According to r2SCAN on r2SCAN+rVV10 geometries, a surface Mo atom (bonded to 10 Mo, and to S of the adsorbate; 0.1 Å above the adsorbate-free surface's top heavy atom; one of 2 alike) beside intact adsorbed H2S on bare Mo(110) (coverage 0.89 per nm²) (remark: at best metastable, as a reacted form is lower) has a Bader charge of Mo (ground state) of 0.10 e and a Bader charge of Mo (with the core hole, counting its charge) of -0.34 e.